crystal; symmetry; case; method; lowest zone-centre optic mode frequency (negative when imaginary) [cm-1]
Nb2S8SnTi; P-1; +3% uniaxial strain along [001], other dimensions held; r²SCAN+D3(BJ); -70.21